PBEsol predicts that AuGe2 (C2/c) has an average nearest-neighbor distance of 2.630 angstrom, an a-axis length of 7.481 angstrom, a cell length b of 7.363 angstrom, a unit-cell edge length c of 4.992 angstrom, a conventional unit-cell parameter β of 127.4 degrees and an average distance from the Ge site to its 5 nearest neighbors of 2.705 angstrom.
r2SCAN gives GaAl$_2$N$_3$ (Imm2) (under biaxial strain of +2% in the (001) plane, other dimensions fixed) an average nearest-neighbor distance of 1.922 angstrom, a d$_{min}$(N–first shell) of 1.909 angstrom and a first-shell N bond distance (max.) of 1.988 angstrom.
HSE06 predicts that chalcopyrite silver indium selenide (I$\bar{4}$2d) ([110] axis strained by -4.5%, remaining dimensions unchanged) has an average nearest-neighbor distance of 2.585 angstrom, a d$_{min}$(Se–first shell) of 2.573 angstrom and a first-shell Se bond distance (max.) of 2.627 angstrom.
r2SCAN gives BaCa$_3$Ge$_8$ (R32) (constrained to the BaCa$_3$Si$_8$ lattice) an average nearest-neighbor distance of 2.626 angstrom and an average distance from the Ge site to its 3 nearest neighbors of 2.415 angstrom.
r2SCAN gives wurtzite zinc telluride (P6$_3$mc) (under biaxial strain of +1.5% in the (10$\bar{1}$0) plane, other dimensions fixed) an average nearest-neighbor distance of 2.665 angstrom, a d$_{min}$(Te–first shell) of 2.665 angstrom and a first-shell Te bond distance (max.) of 2.686 angstrom.
r2SCAN+D3(BJ) predicts that TiMoS$_4$ (R3m) ([1$\bar{1}$00] axis strained by -2.4%, remaining dimensions unchanged) has an average nearest-neighbor distance of 2.393 angstrom, a d$_{min}$(Mo–first shell) of 2.394 angstrom and a first-shell Mo bond distance (max.) of 2.413 angstrom.
HSE06 predicts that Ge$_4$RuP$_4$ (P1) (under biaxial strain of +3% in the (001) plane, other dimensions fixed) has an average nearest-neighbor distance of 2.375 angstrom, a d$_{min}$(P–first shell) of 2.334 angstrom and a first-shell P bond distance (max.) of 2.452 angstrom.
r2SCAN gives PbZn3S2Te2 (R3m) (on the lattice of CdZn3S2Te2) an average nearest-neighbor distance of 2.463 angstrom and an average distance from the Pb site to its 4 nearest neighbors of 3.000 angstrom.
r2SCAN predicts that Ga$_5$P$_2$As$_2$Sb (Imm2) (constrained to the Al$_5$P$_2$As$_2$Sb lattice) has an average nearest-neighbor distance of 2.448 angstrom and an average distance from the Ga site to its 4 nearest neighbors of 2.467 angstrom.
r2SCAN+rVV10 gives tritin tetroxide (P2$_1$/c) (under biaxial strain of +3.6% in the (100) plane, other dimensions fixed) an average nearest-neighbor distance of 2.079 angstrom, a d$_{min}$(O–first shell) of 2.055 angstrom and a first-shell O bond distance (max.) of 2.136 angstrom.
r2SCAN gives Sr$_2$NiP (Amm2) (constrained to the Ca$_2$NiP lattice) an average nearest-neighbor distance of 2.550 angstrom and an average distance from the Sr site to its 13 nearest neighbors of 3.288 angstrom.
r2SCAN gives CuAl$_3$ (P4/nmm) (constrained to the AgAl$_3$ lattice) an average nearest-neighbor distance of 2.716 angstrom and an average distance from the Cu site to its 12 nearest neighbors of 2.737 angstrom.
HSE06 gives In$_2$Hf$_2$O$_7$ (C2/m) (constrained to the Sc$_2$Hf$_2$O$_7$ lattice) an average nearest-neighbor distance of 1.965 angstrom and an average distance from the In site to its 6 nearest neighbors of 2.184 angstrom.
r2SCAN gives NaCl-type gallium telluride ([111] axis strained by -3%, remaining dimensions unchanged) an average nearest-neighbor distance of 2.901 angstrom, a d$_{min}$(Ga–first shell) of 2.901 angstrom and a first-shell Ga bond distance (max.) of 2.901 angstrom.
r2SCAN gives AgCuTlInS$_4$ (I$\bar{4}$) (constrained to the AgCuTlInSe$_4$ lattice) an average nearest-neighbor distance of 2.501 angstrom and an average distance from the S site to its 4 nearest neighbors of 2.598 angstrom.
r2SCAN predicts that AlSn3Cu2 (Fmm2) (-3.6% uniaxial strain along [010], other dimensions held) has an average nearest-neighbor distance of 2.714 angstrom, a d$_{min}$(Sn–first shell) of 2.735 angstrom and a first-shell Sn bond distance (max.) of 3.490 angstrom.